DFT results

| formula | space group | theory | remark | result |
|---|---|---|---|---|
| UIn2Br6 | P21/c | r2SCAN+U shifted to the HSE06 gap | - | index of refraction at 589 nm for light polarized 15° from the c-axis 2.10; index of refraction at 589 nm along a principal axis tilted 19° from a 2.12 |
| amorphous Si82La12Al6 oxynitride with 48% N | - | r2SCAN+U with HSE06's shift | a learned potential made the glass | computed Tauc gap energy E_T 4.901 eV; refractive index (633 nm) 1.840 |